Computed values

When a surface Cu atom (bonded to 9 Cu, and to Mo of the adsorbate; 0.1 Å below the adsorbate-free surface's top heavy atom) beside reacted MoOCl4 (split into Cl3MoO (on Cu) and Cl (on Cu)) on uncovered (111) face of copper (adsorbed at an areal density of 1.14/nm²) is calculated with RPBE ΔSCF on r²SCAN+rVV10 geometries (remark: its lab check passed, but had no case like this; other products may be lower), the binding energy of the Cu 2p3/2 photoemission line (zero at the Fermi level, calibrated using one measured line) is 932.92 eV and the Cu 2p3/2 core-level shift with respect to the substrate line is 0.11 eV.